DFT results

Within HSE06-D3(BJ)//r2SCAN+rVV10, the reaction O-AlMe(OiPr)* + H2O → O-AlMe(OH)* + iPrOH (co-reactant's ligand exchange; following O-H* + AlMe2(OiPr) → O-AlMe(OiPr)* + CH4; the grafted Al is bonded to one O and one OH of the surface) on α-cristobalite SiO$_{2}$(101) with a single-silanol surface concentration of 4.9 × 10¹⁴ cm⁻² (simulation cell of area 1.63 nm²) (remark: not checked against measurements; includes a rearrangement of the surface) is found to have an adsorption energy prior to reaction (negative values indicate binding) of -0.97 eV.
The reaction O-H* + Sn(NMe2)4 → O-Sn(NMe2)3* + HNMe2 (first ligand exchange) on Ge(100)-(2×1) with one OH and one H per dimer, all OH on the same side of the dimer row (surface supercell of 1.28 nm²) was studied in RPBE//r2SCAN+rVV10 (remark: not checked against measurements), where its adsorption energy prior to reaction, negative for binding equals 0.55 eV, its energy change on going from the separated reactants to the separated products equals -0.23 eV, its E$_{rxn}$ at the most stable site found (separated products vs. separated reactants) equals -0.40 eV, its energy of the adsorbed products relative to the separated reactants, before desorption equals 0.49 eV and its energy cost of desorbing the gaseous product from the surface equals -0.73 eV.